Cu2ZnTiS4 (space group I-42m)
functional: r²SCAN
ΔH$_f$: -0.92 eV/atom

KBiS2 (space group Imma)
functional: GGA-PBEsol
ΔH$_f$: -0.71 eV/atom

NbW$_2$SiGe$_5$ (space group Cm)
functional: GGA-PBEsol
ΔH$_f$: -0.20 eV/atom

In$_2$PAs (space group P2$_1$3)
functional: revPBE+D3(BJ)
remark: doubtful: it includes the strain energy of another functional's geometry
ΔH$_f$: -0.05 eV/atom

SiGe (space group P6$_3$/mmc)
functional: optB86b-vdW
remark: doubtful: it includes the strain energy of another functional's geometry
ΔH$_f$: 0.34 eV/atom

W$_2$VSi$_6$ (space group C2/m)
functional: DFT-LDA
remark: doubtful: it includes the strain energy of another functional's geometry
ΔH$_f$: -0.46 eV/atom

GdYPt2Bi2 (space group R3m)
functional: PET-OMat-S (machine-learned potential)
ΔH$_f$: -1.00 eV/atom

YCdSn2 (space group Amm2)
functional: PET-MAD-S 1.6 (machine-learned potential)
ΔH$_f$: -0.34 eV/atom

WNbCN (space group P4/mmm)
functional: PET-MAD-S 1.6 (machine-learned potential)
ΔH$_f$: -0.29 eV/atom

InGa$_3$As$_3$Bi (space group Amm2)
functional: MACE-MPA-0 (machine-learned potential)
ΔH$_f$: -0.20 eV/atom

hexagonal WO$_3$ (space group P6/mmm)
functional: GGA-PBEsol
ΔH$_f$: -2.24 eV/atom
experimental value: WO3 (P21/c): formation enthalpy -843.4 kJ/mol

TiMoCN (space group R3m)
functional: GGA-PBE
ΔH$_f$: -0.75 eV/atom

LuAlO$_3$ (space group C2/m)
functional: r²SCAN+rVV10
remark: doubtful: it includes the strain energy of another functional's geometry
ΔH$_f$: -3.61 eV/atom

LiInSn$_2$O$_6$ (space group Pmm2)
functional: MACE-MPA-0 (machine-learned potential)
ΔH$_f$: -1.64 eV/atom

Pb$_2$GaNbO$_6$ (space group Amm2)
functional: DFT-LDA
ΔH$_f$: -2.22 eV/atom

Hf$_2$ZrTi$_3$N$_6$ (space group Cm)
functional: rev-vdW-DF2
ΔH$_f$: -1.99 eV/atom